zircon-type ZrSiO4, vacancy-fluorine pair (V_Zr–F_O), charge 0, spin 1/2, about C1 symmetry, nucleus: Zr with 8 O at 1.98 to 2.41 Å, 2.41 Å from the atom with the most spin by HSE06 (remark: this charge is never the stable one; the isotropic part lacks core polarization) => ⁹¹Zr anisotropic hyperfine coupling constant b (A∥ = a + 2b) 0.27 MHz
Mo(110), with half a layer of O in threefold hollows (2×1), Cl atom (in Cl4W; bonded to W; one of 2 alike) of reacted WCl5 (split into Cl4W (on Mo and O) and Cl (on Mo)), coverage 0.89 per nm² by r²SCAN on r²SCAN+rVV10 geometries (remark: other products may be lower) => initial-state Bader charge of Cl (no core hole) -0.51 e, Bader charge on core-ionised Cl, counting the hole's positive charge 0.03 e, adsorbate Bader electron gain in the core-hole state (overstates charge transfer) 0.73, initial-state Cl 2p3/2 CLS range over like atoms (max − min) 0.07 eV